DFT results

Ga₂B₂P₃Sb (No. 160) was studied in PBEsol (remark: without LO-TO splitting), where its highest optical phonon frequency at Γ equals 746 cm^-1.
Ga₇AlTe₈ (No. 156) (in the Ga₇AlSe₈ lattice) was studied in r2SCAN+D3(BJ) (remark: without LO-TO splitting), where its highest optical phonon frequency at Γ equals 455 cm^-1.
Within r²SCAN, Y2CuAu (Fm-3m) is found to have a cell volume per atom of 22.0 Å^3/atom.
Within rev-vdW-DF2, CdWN₂ (No. 186) is found to have a cell volume per atom of 12.2 Å^3/atom.